Computed values

Formula	Case	Method	Result
transition state of the gas-phase silylation Hf(N(CH3)2)3Cp + SiH4 → Hf(N(CH3)2)2(SiH3)Cp + HN(CH3)2	on the singlet potential energy surface	ωB97X-D3(BJ)	breaking hafnium–nitrogen bond distance 2.26 Å; Mayer bond order of the breaking Hf–N bond 0.52; breaking hydrogen–silicon bond distance 2.18 Å; Mayer bond order of the breaking H–Si bond 0.47; forming Hf–Si bond length 4.05 Å; Mayer bond order of the forming Hf-Si bond 0.21
gas-phase ligand exchange Hf(N(CH3)2)3Cp + BH3 → HfH(N(CH3)2)2Cp + BH2N(CH3)2	-	ωB97X-D3(BJ)	Hf–N bond distance (reacting bond, first reactant) 2.05 Å; MBO(Hf–N) for the reacting bond in the first reactant 1.04; Hirshfeld charge of Hf in the first reactant 0.63 e; bond distance d(B–H) (reactant 2, reacting bond) 1.20 Å; Mayer bond index for the B-H bond that reacts in the second reactant 0.98; charge on the boron centre in the second reactant by Hirshfeld partitioning 0.18 e
gas-phase protolysis Hf(N(CH3)2)4 + (CH3)2NNH2 → Hf(CH3N(CH3)NH)(N(CH3)2)3 + HN(CH3)2	-	ωB97X-D3(BJ)	Hf–N bond distance (reacting bond, first reactant) 2.05 Å; MBO(Hf–N) for the reacting bond in the first reactant 1.04; Hirshfeld charge of Hf in the first reactant 0.70 e; bond distance d(H–N) (reactant 2, reacting bond) 1.01 Å; Mayer bond index for the H-N bond that reacts in the second reactant 0.99
the product complex of the gas-phase ligand exchange Hf(N(CH3)2)4 + SiH(CH3)3 → HfH(N(CH3)2)3 + Si(CH3)3(N(CH3)2)	singlet	ωB97X-D3(BJ)	d(Hf–N) for the bond broken by the reaction 2.42 Å; MBO(Hf–N) for the bond broken during the reaction 0.29; d(Si–H) for the bond broken by the reaction 2.89 Å; MBO(Si–H) for the bond broken during the reaction 0.03; Hf-H bond distance (bond that forms during the reaction) 1.90 Å; MBO(Hf–H) for the bond formed during the reaction 0.94